Calculated properties

When GeSi3O8 (space group C2) (-1.5% biaxial strain in the (001) plane) is calculated with DFT-PBE, the length of lattice vector a is 7.098 Å, the lattice parameter b is 7.095 Å, the unit-cell parameter c is 7.105 Å, the D<sub>calc</sub> is 2.644 g cm⁻³, the mean NN distance is 1.639 Å and the minimum first-shell coordination distance d<sub>min</sub> of Ge is 1.753 Å.

We ran DFT-PBEsol on NiPd<sub>2</sub>PtSi<sub>4</sub> (space group Pm) (at a pressure of 3 GPa) and found that its length of lattice vector a is 5.427 Å, its lattice parameter b is 3.452 Å, its unit-cell parameter c is 5.875 Å, its D<sub>calc</sub> is 8.734 g cm⁻³, its mean NN distance is 2.364 Å and its minimum first-shell coordination distance d<sub>min</sub> of Pd is 2.394 Å.

In experiments on GaP (F-43m) at ambient pressure, the density is 4.14 g/cm³. In experiments on GaP (cubic, F-43m) at ambient pressure, a = 5.449 Å (300 K). When zinc-blende GaP (space group F-43m) (at a pressure of 3 GPa) is calculated with DFT-PBEsol, the length of lattice vector a is 5.377 Å, the D<sub>calc</sub> is 4.303 g cm⁻³, the mean NN distance is 2.328 Å and the average of the 4 shortest interatomic distances from the P site is 2.328 Å.

When Ag<sub>3</sub>CoV<sub>3</sub>O<sub>8</sub> (space group P-1) is calculated with PBE+U, the length of lattice vector a is 6.080 Å, the lattice parameter b is 6.081 Å and the unit-cell parameter c is 7.160 Å.

When Sc4O3S3 (space group P2/m) is calculated with DFT-r2SCAN, the length of lattice vector a is 6.333 Å, the lattice parameter b is 3.348 Å, the unit-cell parameter c is 7.619 Å, the D<sub>calc</sub> is 3.418 g cm⁻³, the mean NN distance is 2.247 Å and the cell angle beta (conventional cell) is 103.0 deg.

When Sn<sub>4</sub>SrBa<sub>3</sub>O<sub>12</sub> (space group Pmm2) (uniaxial strain ε = -2.4% along [100]) is calculated with DFT-PBEsol, the length of lattice vector a is 5.664 Å, the lattice parameter b is 8.232 Å, the unit-cell parameter c is 5.867 Å, the D<sub>calc</sub> is 7.081 g cm⁻³, the mean NN distance is 2.181 Å and the minimum first-shell coordination distance d<sub>min</sub> of Sr is 2.608 Å.

We ran PBE+U on AgEuSi<sub>2</sub> (space group I4<sub>1</sub>/amd) and found that its length of lattice vector a is 4.302 Å and its unit-cell parameter c is 35.84 Å.

When Ni<sub>2</sub>CoIrSi<sub>4</sub> (space group Pm) (biaxially strained by -1.5% in the (001) plane) is calculated with DFT-PBEsol, the length of lattice vector a is 5.119 Å, the lattice parameter b is 3.215 Å, the unit-cell parameter c is 5.939 Å, the D<sub>calc</sub> is 8.170 g cm⁻³, the mean NN distance is 2.284 Å and the minimum first-shell coordination distance d<sub>min</sub> of Si is 2.245 Å.

When Be2Ir4GaAl (space group R-3m) is calculated with DFT-r2SCAN, the length of lattice vector a is 4.118 Å, the unit-cell parameter c is 20.19 Å, the D<sub>calc</sub> is 14.85 g cm⁻³, the mean NN distance is 2.495 Å, the minimum first-shell coordination distance d<sub>min</sub> of Al is 2.516 Å and the d<sub>max</sub> from Al to its first coordination shell is 2.520 Å.

Experimentally, Na (Im-3m) has a = 4.28 Å and a density of 0.97 g/cm³ (bcc). When bcc Na is calculated with DFT-PBE, the length of lattice vector a is 4.201 Å, the D<sub>calc</sub> is 1.030 g cm⁻³ and the mean NN distance is 3.638 Å.

When Ta2CrC3 (space group Immm) (+1% biaxial strain in the (001) plane) is calculated with DFT-PBEsol, the length of lattice vector a is 3.128 Å, the lattice parameter b is 4.415 Å, the unit-cell parameter c is 9.093 Å, the D<sub>calc</sub> is 11.90 g cm⁻³, the mean NN distance is 2.154 Å and the minimum first-shell coordination distance d<sub>min</sub> of Ta is 2.168 Å.

Experiment gives ZrSrO3 (Pnma) a density of 5.48 g/cm³. We ran DFT-PBEsol on ZrSrO<sub>3</sub> (space group Imma) and found that its length of lattice vector a is 5.791 Å, its lattice parameter b is 8.129 Å, its unit-cell parameter c is 5.810 Å, its D<sub>calc</sub> is 5.509 g cm⁻³, its mean NN distance is 2.166 Å and its minimum first-shell coordination distance d<sub>min</sub> of Zr is 2.087 Å.